Computed values

Compound, Theory, Remark, Result
bilayer NiSe2, r²SCAN+rVV10, this method failed a lab check: work of separation, separation energy per unit area 0.431 J/m^2
film of W(110) on WO3(−101), r²SCAN+rVV10, this method failed its lab check, interface separation energy 1.34 J/m^2; W_ad (capped at 2γ_metal) 1.34 J/m^2; contact angle (CA) 131 °